LuB6 (Pm-3m): calculated and measured properties

Lattice constant a
- calculated, DFT-PBEsol: 4.057 Å
- calculated, DFT (r2SCAN): 4.068 Å
- experiment: 4.11 Å (cubic, CsCl type)
- experiment: 4.12 Å (cubic, CsCl type)

Density
- calculated, DFT (r2SCAN): 5.915 g/cm³
- calculated, DFT-PBEsol: 5.958 g/cm³
- experiment: 5.76 g/cm³ (cubic, CsCl type)